Calculated properties

cobalt monosilicide (CoSi) (space group P2₁3), unsupported (100) film with a thickness of 1.75 nm, made, 32-atomic-layer slab, both sides Co/Si-terminated and cleaved 0.87 Å above the next Co/Si plane, top side covered by an ordered H overlayer (5.2 atoms nm⁻²), at 300 K, current parallel to the less conductive in-plane <100> axis / RPBE on rescaled r2SCAN geometries (remark: not checked against measurements; functionals differ widely on its moments) / width-normalised Sharvin conductance G_Sh/W: 3.53 G₀/nm / ballistic Landauer conductance per cross-sectional area G/A: 0.153 ×10¹⁵ S/m² / ballistic conductance per area normalized to the bulk value: 2.04 / σ/σ_bulk in the constant relaxation time approximation with τ = τ_bulk: 1.48 / percentage of ballistic conductance carried by majority-spin electrons: 55 % / ballistic conductance ratio G/G_clean (same crystallographic direction): 0.852
tantalum monocarbide (TaC) (space group Fm-3m), unsupported (110) film with a thickness of 0.63 nm, made, 4-monolayer film, J ∥ [001], 300 K / PBEsol on rescaled r2SCAN geometries (remark: not checked against measurements) / width-normalised Sharvin conductance G_Sh/W: 5.45 G₀/nm / ballistic Landauer conductance per cross-sectional area G/A: 0.673 ×10¹⁵ S/m² / ballistic conductance per area normalized to the bulk value: 0.707 / σ/σ_bulk in the constant relaxation time approximation with τ = τ_bulk: 0.352
niobium metal (Nb) (space group Im-3m), unsupported (111) film with a thickness of 1.82 nm, made, 19-monolayer film, J ∥ [1-21], 300 K / PBEsol + non-self-consistent spin-orbit coupling on rescaled r2SCAN geometries (remark: not checked against measurements; functionals differ widely on its moments) / ballistic electrical conductance per unit width with a rigid -0.2 eV shift of the Fermi level: 19.9 G₀/nm / ballistic electrical conductance per unit width with a rigid -0.1 eV shift of the Fermi level: 16.9 G₀/nm / ballistic electrical conductance per unit width with a rigid +0.1 eV shift of the Fermi level: 14.1 G₀/nm / ballistic electrical conductance per unit width with a rigid +0.2 eV shift of the Fermi level: 12.8 G₀/nm
Re (space group P63/mmc), free-standing 1.05 nm thick (10-11) film, 10 atomic layers, both faces Re-terminated and cut 0.35 Å above the next layer, 300 K, current along [1-210] / PBEsol + non-self-consistent spin-orbit coupling on rescaled r2SCAN geometries (remark: not checked against measurements) / width-normalised Sharvin conductance G_Sh/W: 12.6 G₀/nm / ballistic Landauer conductance per cross-sectional area G/A: 0.927 ×10¹⁵ S/m² / ballistic conductance per area normalized to the bulk value: 0.953 / σ/σ_bulk in the constant relaxation time approximation with τ = τ_bulk: 0.750